compound & space group & case & functional & result \\
\hline
Hf-Zr-Pd compound HfZr$_{2}$Pd$_{2}$ & P4/nmm & (0 0 1) facet, sites: 1 & RPA, on RPBE's structures & adsorption energy of H in the RPA -0.11 eV \\
NiAs-type PtBi & P63/mmc & (11-20) surface, sites: 1 & RPA, on RPBE's structures & adsorption energy of H in the RPA -0.31 eV \\
CoPdGe2 & Pmc21 & (102) surface & RPA, on RPBE's structures & adsorption energy of H in the RPA -0.35 eV \\
Ta-Ir-Ga compound Ta$_{4}$Ir$_{5}$Ga & C2/m & (0 0 1) facet, sites: 1 & RPA, on RPBE's structures & adsorption energy of H in the RPA -0.57 eV \\
L12 PdCu$_{3}$ & Pm-3m & (1 1 1) facet, sites: 1 & RPA, on RPBE's structures & adsorption energy of H in the RPA -0.29 eV \\
tetragonal MnFeAs & P4/nmm & (001) surface, sites: 1 & RPA, on RPBE's structures & adsorption energy of H in the RPA 0.65 eV; adsorption energy of CO in the RPA -0.01 eV; adsorption energy of H less that of CO in the RPA 0.66 eV \\
CrB-type ScSi & - & (0 1 0) facet, sites: 1 & RPA, on RPBE's structures & adsorption energy of H in the RPA -0.30 eV \\
ThGa & I41/amd & (001) surface, sites: 1 & RPA, on RPBE's structures & adsorption energy of H in the RPA -0.32 eV; adsorption energy of N in the RPA -0.82 eV; adsorption energy of H less that of N in the RPA 0.51 eV \\